DFT results

According to r²SCAN+rVV10, H2O adsorbed on a full inhibitor layer of methanesulfonic acid (bound by MeSO3H + NH2* → CH3SO3* + NH3; 3.4 per nm²) on amorphous Si3N4, surface groups: 4.3 NH2/nm² + 4.3 NH/nm² (simulation cell cross-section 1.16 nm²) (remark: one patch of a glass that a learned potential made; the slab has a lower form) has a minimum O(molecule)–H(surface) distance of 1.97 Å, a minimum H(molecule)–O(surface) distance of 2.02 Å and a Bader charge of the adsorbate of 0.00 e.
According to r²SCAN+rVV10, MoO2Cl2 adsorbed on a full inhibitor layer of CF3C2H4SH (bound by CF3C2H4SH + OH* → C3H4SF3* + H2O; 2.7 per nm²) on amorphous Al2O3 with 7.2 OH per nm² (1.11 nm² cell) (remark: one patch of a glass that a learned potential made; the slab has a lower form) has a minimum O(molecule)–H(surface) distance of 1.91 Å, a minimum Cl(molecule)–H(surface) distance of 2.18 Å, a smallest separation between an Mo atom of the molecule and an S atom of an inhibitor of 2.46 Å, a z(Mo, precursor) − z(top heavy atom, undisturbed layer) of -2.9 Å and a Bader charge of the adsorbate of -0.36 e.
According to r²SCAN+rVV10, H2O adsorbed on a full inhibitor layer of aniline (bound by aniline + OH* → C6H6N* + H2O; 4.2 per nm²) on Cu2O(100) model of the Cu native oxide, with 5.6 bridging OH sites per nm² (simulation cell cross-section 1.43 nm²) has a minimum O(molecule)–H(surface) distance of 1.87 Å and a Bader charge of the adsorbate of -0.04 e.
According to r²SCAN+rVV10, ethanol adsorbed on methylated a-SiO2 slab modeling SiOCH, bearing 2.8 Si-CH3 groups and 1.4 OH groups per nm² (simulation cell cross-section 1.45 nm²) (remark: one patch of a glass that a learned potential made; the slab may have a lower form) has a minimum O(molecule)–H(surface) distance of 1.70 Å, a minimum H(molecule)–O(surface) distance of 2.17 Å and a Bader charge of the adsorbate of 0.03 e.